{"formula": "Pnma PtGe(011) on C2/c Ta2O5(100)", "xc": "r2SCAN+rVV10", "remark": "this method failed a lab check: work of separation", "work of separation [J/m²]": 0.685}
{"formula": "Pr₂O₂Te(102)/Ga₂AsP(001) [zincblende (100)] interface, lattice match 2", "xc": "r2SCAN+rVV10", "work of separation [J/m²]": 0.903, "shortest distance across [Å]": 1.89, "interface dipole [eV]": -1.49}
{"formula": "HfSe₃(001)/CaF₂(110) interface, lattice match 2", "xc": "r2SCAN+rVV10", "work of separation [J/m²]": 0.274, "shortest distance across [Å]": 3.22, "interface dipole [eV]": 0.0175}
{"formula": "Li(110) on TiN(110) (rock salt structure)", "xc": "r2SCAN+rVV10", "work of separation [J/m²]": 2.55, "work of adhesion (at most twice the metal's surface energy) [J/m²]": 1.10, "contact angle [degrees]": 0, "spacing [Å]": 1.85}
{"formula": "Li₂S(110)/ZnAl₂S₄(110) interface, lattice match 2", "xc": "r2SCAN+rVV10", "work of separation [J/m²]": 0.631, "shortest distance across [Å]": 2.21, "interface dipole [eV]": -0.203}
{"formula": "HfN(100)/Ag₂SiO₃(001) interface", "xc": "r2SCAN+rVV10", "remark": "this method failed a lab check: work of separation", "work of separation [J/m²]": 2.64}
{"formula": "Sr(0001)/Mo₂N(001) interface, lattice match 3", "xc": "r2SCAN+rVV10", "work of separation [J/m²]": 1.76, "shortest distance across [Å]": 2.61, "contact potential [eV]": -0.869}
{"formula": "Hf(0001)/SiGe(110) interface", "xc": "r2SCAN+rVV10", "remark": "this method failed a lab check: work of separation", "work of separation [J/m²]": 3.49}
{"formula": "C2/m NbSb2(10-1) on Pnma TiSi(210), fit 3", "xc": "r2SCAN+rVV10", "work of separation [J/m²]": 1.36, "shortest distance across [Å]": 2.62, "contact potential [eV]": 0.364}
{"formula": "Ti₅Si₄(001)/SrTl(110) interface, lattice match 3", "xc": "r2SCAN+rVV10", "work of separation [J/m²]": 1.72, "shortest distance across [Å]": 2.63, "contact potential [eV]": 1.18}
{"formula": "SiB₃(110)/Ga₂AsP(001) [zincblende (100)] interface", "xc": "r2SCAN+rVV10", "work of separation [J/m²]": 2.20, "shortest distance across [Å]": 1.92, "interface dipole [eV]": -0.132}
{"formula": "SrO(100)/SrMoO₄(001) interface", "xc": "r2SCAN+rVV10", "work of separation [J/m²]": 0.771, "shortest distance across [Å]": 2.49, "interface dipole [eV]": -1.32}
{"formula": "P-421m BaSe3(101) on P-3m1 MgI2(0001)", "xc": "r2SCAN+rVV10", "work of separation [J/m²]": 0.225, "shortest distance across [Å]": 3.46, "interface dipole [eV]": 0.194}
{"formula": "Cmce Bi2TeO6(010) on I4/mmm SrO2(001)", "xc": "r2SCAN+rVV10", "work of separation [J/m²]": 0.777, "shortest distance across [Å]": 2.38, "interface dipole [eV]": 2.19}
{"formula": "PrH₂(111)/Pr(0001) interface", "xc": "r2SCAN+rVV10", "work of separation [J/m²]": 1.41, "shortest distance across [Å]": 2.37, "contact potential [eV]": -0.429}
{"formula": "Al(111)/BaMg₂Sb₂(0001) interface, lattice match 3", "xc": "r2SCAN+rVV10", "remark": "this method failed a lab check: work of separation", "work of separation [J/m²]": 0.831}
{"formula": "trigonal La₂O₃(0001)/Bi₂Te₃(0001) interface", "xc": "r2SCAN+rVV10", "work of separation [J/m²]": 0.288, "shortest distance across [Å]": 3.24, "interface dipole [eV]": -0.0169}
{"formula": "Ge₂Sb₂Te₅(0001)/PbSe(100) interface, lattice match 2", "xc": "r2SCAN+rVV10", "work of separation [J/m²]": 0.346, "shortest distance across [Å]": 3.50, "interface dipole [eV]": -0.00198}
{"formula": "P63/mmc Pt2Si3(10-10) on Pna21 CdP2(100)", "xc": "r2SCAN+rVV10", "remark": "this method failed a lab check: work of separation", "work of separation [J/m²]": 1.09}
{"formula": "β-W(100)/AlGaN₂(010) [wurtzite (10-10)] interface", "xc": "r2SCAN+rVV10", "remark": "this method failed a lab check: work of separation", "work of separation [J/m²]": 3.30}
{"formula": "TlBiS₂(101̄1)/Rb₂HgO₂(101) interface", "xc": "r2SCAN+rVV10", "work of separation [J/m²]": 0.598, "shortest distance across [Å]": 2.37, "interface dipole [eV]": 2.58}
{"formula": "Cu₃Au(111) coating on baddeleyite-type ZrO₂(001)", "xc": "r2SCAN+rVV10", "remark": "this method failed a lab check: a work of adhesion's change between two substrates", "work of separation [J/m²]": 0.900, "work of adhesion (at most twice the metal's surface energy) [J/m²]": 0.904, "contact angle [degrees]": 116}
{"formula": "Sc₂Se₃(001)/SrTiO₃(110) interface", "xc": "r2SCAN+rVV10", "work of separation [J/m²]": 1.33, "shortest distance across [Å]": 1.91, "interface dipole [eV]": 0.0756}
{"formula": "ZnSe(110)/LaGaO₃(100) interface", "xc": "r2SCAN+rVV10", "work of separation [J/m²]": 1.26, "shortest distance across [Å]": 1.99, "interface dipole [eV]": 1.33}
{"formula": "R3m ZrCl2(0001) on P42/mnm MnO2(100)", "xc": "r2SCAN+rVV10", "work of separation [J/m²]": 0.418, "shortest distance across [Å]": 3.10, "interface dipole [eV]": -2.75}
{"formula": "La₄Ti₃O₁₂(011̄2)/TiO₂(101) [P4₂/mnm] interface", "xc": "r2SCAN+rVV10", "work of separation [J/m²]": 1.79, "shortest distance across [Å]": 1.82, "interface dipole [eV]": -2.71}
{"formula": "PtCoO₂(011̄2)/AlB₂(101̄1) interface", "xc": "r2SCAN+rVV10", "work of separation [J/m²]": 2.38, "shortest distance across [Å]": 1.47, "contact potential [eV]": 0.670}
{"formula": "Pb(100)/CrB(010) interface", "xc": "r2SCAN+rVV10", "work of separation [J/m²]": 2.64, "shortest distance across [Å]": 2.64, "contact potential [eV]": -0.414}
{"formula": "Fm-3m Cu(111) on Im-3m Mo(110), fit 3", "xc": "r2SCAN+rVV10", "work of separation [J/m²]": 3.98, "shortest distance across [Å]": 2.48, "contact potential [eV]": 0.0781}
{"formula": "Pd₄S(100)/Ca₂SnO₄(010) interface", "xc": "r2SCAN+rVV10", "remark": "this method failed a lab check: work of separation", "work of separation [J/m²]": 1.84}
{"formula": "PrH₂(110)/c-BN(110) interface", "xc": "r2SCAN+rVV10", "remark": "this method failed a lab check: work of separation", "work of separation [J/m²]": 0.952}
{"formula": "YPt₃(100)/Cu₃Au(100) interface", "xc": "r2SCAN+rVV10", "work of separation [J/m²]": 4.02, "shortest distance across [Å]": 2.55, "contact potential [eV]": 0.548}